{"formula": "Ni2In-type MnNiGa", "case": "(0001) face", "xc": "RPBE", "remark": "on (0001), next to Mn and Ni", "dissociative adsorption barrier of gas-phase N2 (RPBE) [eV]": 2.54, "N2 dissociation TS energy (RPBE) [eV]": 2.54}
{"formula": "ordered Zr0.375Ti0.625N", "sg": "R-3m, No. 166", "case": "(01-12) face", "xc": "RPBE", "remark": "on the ZrTiN2 side of (01−12), next to N, Ti and Zr", "dissociative adsorption barrier of gas-phase N2 (RPBE) [eV]": 2.99, "DFT-RPBE N2 dissociation barrier relative to the adsorbed molecule [eV]": 3.23, "N2 dissociation TS energy (RPBE) [eV]": 2.988, "final-state energy E_FS for N2 dissociation (adjacent fragments, RPBE) [eV]": 2.63}
{"formula": "Zr3InN", "sg": "Cmcm, No. 63", "case": "(130) face", "xc": "RPBE", "remark": "on (130), with the saddle 0.48 eV below the gas", "dissociative adsorption barrier of gas-phase N2 (RPBE) [eV]": 0.00}
{"formula": "antiperovskite Sc3InN", "sg": "Pm-3m, No. 221", "case": "(100) face", "xc": "RPBE", "remark": "on the Sc2N side of (100), with the saddle 1.07 eV below the gas", "dissociative adsorption barrier of gas-phase N2 (RPBE) [eV]": 0.00}
{"formula": "alpha-molybdenum disilicide", "case": "(001) face", "xc": "RPBE", "remark": "on (001), next to Mo and Si", "dissociative adsorption barrier of gas-phase N2 (RPBE) [eV]": 1.33, "final-state energy E_FS for N2 dissociation (adjacent fragments, RPBE) [eV]": -1.21}
{"formula": "Mn4FeGa", "sg": "C2/m, No. 12", "case": "(001) face", "xc": "RPBE", "remark": "on the Mn side of (001), next to Fe and Mn", "dissociative adsorption barrier of gas-phase N2 (RPBE) [eV]": 0.63, "final-state energy E_FS for N2 dissociation (adjacent fragments, RPBE) [eV]": -2.21}
{"formula": "Sr3Pd2Cu", "sg": "Pnma", "case": "(101) surface", "xc": "RPBE", "remark": "on (101), next to Cu, Pd and Sr", "dissociative adsorption barrier of gas-phase N2 (RPBE) [eV]": 2.15, "final-state energy E_FS for N2 dissociation (adjacent fragments, RPBE) [eV]": 1.24, "N2 dissociation TS energy (RPBE) [eV]": 2.149}
{"formula": "Y4Bi2O", "sg": "I4/mmm, No. 139", "case": "(112) face", "xc": "RPBE", "remark": "on the YBi side of (112), with the saddle 1.59 eV below the gas", "dissociative adsorption barrier of gas-phase N2 (RPBE) [eV]": 0.00}